r2SCAN+rVV10 with HSE06 band edges run on BaF₂(110) (Fm-3m)/ZnGa₂O₄(110) (Fd-3m) heterointerface finished: valence-band edge of BaF₂ above that of ZnGa₂O₄ = -1.68 eV, conduction-band edge of BaF₂ above that of ZnGa₂O₄ = 2.74 eV
r2SCAN+rVV10 with HSE06 band edges run on Fm-3m CaF2(111) on P63/mmc InSe(0001) finished: valence-band edge of CaF₂ above that of InSe = -3.55 eV, conduction-band edge of CaF₂ above that of InSe = 4.82 eV
r2SCAN+rVV10 with HSE06 band edges run on SnS₂(0001) (P-3m1)/V₂O₅(001) (P2₁/m) heterointerface finished: valence-band edge of SnS₂ above that of V₂O₅ = 2.04 eV, conduction-band edge of SnS₂ above that of V₂O₅ = 1.49 eV
r2SCAN+rVV10 with HSE06 band edges run on GaAs(110) (F-43m)/PbTe(110) (Fm-3m) heterointerface finished: valence-band edge of GaAs above that of PbTe = 0.116 eV, conduction-band edge of GaAs above that of PbTe = 1.04 eV
r2SCAN+rVV10 with HSE06 band edges run on KH(100) (Fm-3m)/CuAlO₂(10-10) (P6₃/mmc) heterointerface finished: valence-band edge of KH above that of CuAlO₂ = 0.386 eV, conduction-band edge of KH above that of CuAlO₂ = 1.39 eV
r2SCAN+rVV10 with HSE06 band edges run on Fm-3m NaBr(110) on P42/mmc PtS(101) finished: valence-band edge of NaBr above that of PtS = -2.42 eV, conduction-band edge of NaBr above that of PtS = 1.35 eV
r2SCAN+rVV10 with HSE06 band edges run on LiCl(100) (Fm-3m)/CdS(100) (F-43m) heterointerface finished: valence-band edge of LiCl above that of CdS = -1.77 eV, conduction-band edge of LiCl above that of CdS = 4.01 eV
r2SCAN+rVV10 with HSE06 band edges run on Fm-3m NaCl(100) on F-43m BeTe(100) finished: valence-band edge of NaCl above that of BeTe = -4.66 eV, conduction-band edge of NaCl above that of BeTe = -0.361 eV